Computed values

| Crystal | Space group | Case | Functional | Remark | Result |
|---|---|---|---|---|---|
| Pb3Zn2Te5 | R3m, #160 | - | rVV10 | without LO-TO splitting | ω_max(Γ) 181 cm⁻¹ |
| Mo3WN2 | Pmm2, #25 | - | PBEsol | - | enthalpy of formation -0.40 eV per atom |
| CdPb5S2Se4 | P1, #1 | - | PBEsol | - | Voigt–Reuss–Hill shear modulus 24.92 GPa; polycrystalline Young's modulus (Hill) 64.38 GPa; ν_H 0.292; polycrystalline longitudinal sound velocity 3.272 km/s; transverse sound velocity v_t of the polycrystalline aggregate 1.775 km/s |
| Mg2Cd5STe6 | R3m, #160 | - | PET-MAD-S 1.6 (machine-learned potential) | without LO-TO splitting | ω_max(Γ) 359 cm⁻¹ |
| Na2LaScSeS3 | Pm, #6 | ε_biax = +2% in the (010) plane, all other strains zero | vdW-DF3-opt2 | - | theoretical bandgap energy 1.87 eV |
| AgCuAl2O4 | P-6m2 | -3.6% biaxial strain in the (0001) plane | r2SCAN | - | theoretical direct gap E_g,dir 2.195 eV |
| 2H-NbSe2 | P63/mmc | - | BEEF-vdW | without LO-TO splitting | ω_max(Γ) 286 cm⁻¹ |
| Al5Sb3As2 | Cm, #8 | +2.25% isotropic strain within the (001) plane | r2SCAN | without LO-TO splitting | ω_max(Γ) 337 cm⁻¹ |